Simulation summary

FeGa intermetallic (Pm-3m) by DFT-r2SCAN -> mean distance to the nearest neighbour 2.542 Å, lattice constant a 2.936 Å, mean distance from the Fe site to its 8 nearest neighbours 2.542 Å